First-principles data

| Compound | System | Theory | Remark | Log10 of the uptake rate on Mo(110) over that on bare HfO2 (250 °C) | Log10 of the uptake rate on Mo(110) over that on bare HfO2 (400 °C) | Log10 of the uptake rate on Mo(110) over that on bare HfO2 (550 °C) |
|---|---|---|---|---|---|---|
| bare Mo(110) versus bare amorphous HfO2 | initial uptake of MoCl5 after the inhibitor (dimethylamino)trimethylsilane (100 Pa; a full layer wherever it stays), precursor at 10 Pa | transition-state theory on r2SCAN+rVV10 (no better than guessing on published processes) | this method missed its lab check on sticking probabilities; first steps on ideal surfaces, not a film's selectivity; one patch of a glass that a learned potential made; this approach missed its lab check on selectivity; uptake on Mo(110) may be too high; uptake on bare HfO2 may be too high | 0.0 | 0.0 | 0.0 |